DFT results

When an O atom (bonded to 1 In and 3 Zn; 2.81 Å from the defect) at interstitial H (charge -1; as a hydroxyl; nearest metals Zn at 2.3 Å, Zn at 2.4 Å, Ga at 3.0 Å, In at 3.0 Å and Zn at 3.0 Å) in low-density amorphous InGaZnO₄ (5.53 g/cm³) is calculated with DFT-r2SCAN (remark: such values missed their lab check; a learned potential made the glass; metals trap two of the electrons, and in HSE06 such forms are almost never as stable as charge +1; includes a lasting rearrangement of the glass; the sign means little, as η is near 1), the C_Q(¹⁷O) is 3.56 MHz and the quadrupolar asymmetry is 0.90.
When an O atom (bonded to 2 In and 2 Zn; 2.43 Å from the defect) at interstitial H (charge -1; as a hydroxyl; nearest metals Zn at 2.2 Å, Zn at 2.3 Å, In at 2.5 Å, In at 2.6 Å and In at 2.6 Å) in amorphous indium-zinc oxide (1:3 In:Zn) is calculated with HSE06 on r2SCAN geometries (remark: such values missed their lab check; a learned potential made the glass; it may ionize in a larger cell; metals trap two of the electrons, and in HSE06 such forms are almost never as stable as charge +1; includes a lasting rearrangement of the glass), the C_Q(¹⁷O) is 1.97 MHz.
We ran HSE06 on r2SCAN geometries on an O atom (bonded to 2 Ga and 1 Zn at 1.85 to 2.01 Å) in amorphous In-Ga-Zn-O (In:Ga:Zn = 1:3:2) (quenched structure 2, no defects) (remark: such values missed their lab check; a learned potential made the glass) and found that its C_Q(¹⁷O) is 4.46 MHz.
When an O atom (bonded to 2 In, 1 Ga and 1 Zn at 1.96 to 2.41 Å) in amorphous In-Ga-Zn oxide (In:Ga:Zn = 2:1:3) (defect-free, quenched sample 1) is calculated with HSE06 on r2SCAN geometries (remark: such values missed their lab check; a learned potential made the glass; the sign means little, as η is near 1), the C_Q(¹⁷O) is 1.75 MHz.
We ran LAK on r2SCAN geometries on an O atom (bonded to 4 In; 3.04 Å from the defect) (the higher in coupling of 2 such) at an O vacancy holding two H (charge +2; as one H on metal and a hydroxyl; the missing O was bonded to 4 In; nearest metals In at 2.1 Å, In at 2.2 Å, In at 2.7 Å, In at 3.1 Å and In at 3.5 Å) in amorphous In-Zn oxide (In:Zn = 2:1) (remark: such values missed their lab check; a learned potential made the glass) and found that its C_Q(¹⁷O) is -2.18 MHz.
When an O atom (bonded to 3 In at 2.03 to 2.10 Å) in amorphous indium-gallium oxide (3:1 In:Ga) (quenched structure 4, no defects) is calculated with HSE06 on r2SCAN geometries (remark: such values missed their lab check; a learned potential made the glass), the C_Q(¹⁷O) is 5.63 MHz.
When an O atom (bonded to 3 Ga; 3.08 Å from the defect) at interstitial H (charge +1; as a hydroxyl; nearest metals Ga at 2.4 Å, Ga at 2.4 Å, Ga at 2.7 Å, Ga at 2.7 Å and Ga at 2.7 Å) in amorphous form of Ga₂O₃ is calculated with LAK on r2SCAN geometries (remark: such values missed their lab check; a learned potential made the glass), the C_Q(¹⁷O) is 5.68 MHz.
When an O atom (bonded to 2 In and 1 Ga; 3.09 Å from the defect) at an O vacancy (charge +2; the missing O was bonded to 2 In and 2 Ga; nearest metals In at 2.2 Å, In at 2.5 Å, Ga at 2.5 Å, Ga at 2.6 Å and In at 3.0 Å) in amorphous In-Ga-Zn-O (In:Ga:Zn = 2:1:1) is calculated with HSE06 on r2SCAN geometries (remark: such values missed their lab check; a learned potential made the glass; includes a lasting rearrangement of the glass), the C_Q(¹⁷O) is 5.83 MHz.
When an O atom (bonded to 2 Ga and 1 Zn; 2.75 Å from the defect) at interstitial H (charge +1; as a hydroxyl; nearest metals Zn at 2.5 Å, Zn at 2.5 Å, Zn at 2.5 Å, Ga at 3.2 Å and Ga at 3.2 Å) in amorphous In-Ga-Zn-O (In:Ga:Zn = 1:2:1) is calculated with LAK on r2SCAN geometries (remark: such values missed their lab check; a learned potential made the glass), the C_Q(¹⁷O) is 4.70 MHz.
We ran HSE06 on r2SCAN geometries on an O atom (bonded to 2 Ga and 1 Zn at 1.83 to 2.01 Å) in amorphous gallium-zinc oxide (1:1 Ga:Zn) (quenched structure 2, no defects) (remark: such values missed their lab check; a learned potential made the glass) and found that its C_Q(¹⁷O) is 6.26 MHz.
When an O atom (bonded to 1 Ga and 3 Zn; 3.10 Å from the defect) at an O vacancy (charge +2; the missing O was bonded to 1 In and 2 Zn; nearest metals In at 2.3 Å, Zn at 2.6 Å, Zn at 2.9 Å, Zn at 2.9 Å and Zn at 3.1 Å) in amorphous In-Ga-Zn oxide (In:Ga:Zn = 1:3:6) is calculated with LAK on r2SCAN geometries (remark: such values missed their lab check; a learned potential made the glass), the C_Q(¹⁷O) is 0.49 MHz.
We ran DFT-r2SCAN on an O atom (bonded to 1 In and 3 Zn at 1.94 to 2.32 Å) in amorphous indium-zinc oxide (1:2 In:Zn) (quenched structure 2, no defects) (remark: such values missed their lab check; a learned potential made the glass) and found that its C_Q(¹⁷O) is -1.21 MHz and its quadrupolar asymmetry is 0.82.
We ran HSE06 on r2SCAN geometries on an O atom (bonded to 4 In; 3.48 Å from the defect) at an O vacancy (charge 0; the missing O was bonded to 3 In; nearest metals In at 1.8 Å, In at 2.3 Å, In at 2.3 Å, In at 3.1 Å and In at 3.6 Å) in amorphous In-Ga-Zn-O (In:Ga:Zn = 10:1:1) (remark: such values missed their lab check; a learned potential made the glass; it may ionize in a larger cell) and found that its C_Q(¹⁷O) is 1.97 MHz.